Within r2SCAN, LaAg4Ga2 (Cmmm) is found to have a lightness (L*) of 83, a CIE 1976 a* coordinate of -2, a CIELAB b* of 6 and a chroma C* of 7.

Within r2SCAN, NdMnGeH (P4/nmm, #129) is found to have a lightness (L*) of 75, a CIE 1976 a* coordinate of -2, a CIELAB b* of 1 and a chroma C* of 3.

Within r2SCAN, L12-ordered NiPd<sub>3</sub> is found to have a lightness (L*) of 87, a CIE 1976 a* coordinate of 1, a CIELAB b* of 6 and a chroma C* of 6.

Er<sub>2</sub>ReC<sub>2</sub> (Pnma, #62) was studied in r2SCAN, where its lightness (L*) equals 71, its CIE 1976 a* coordinate equals 2, its CIELAB b* equals -1 and its chroma C* equals 2.